Within hybrid DFT (HSE06), tetragonal ScGe₂NbO₈ (I4̄, tetragonal) (remark: doubtful) is found to have a directional harmonic mean hole mass ⟨1/m_h*⟩⁻¹ of 1.533 m0.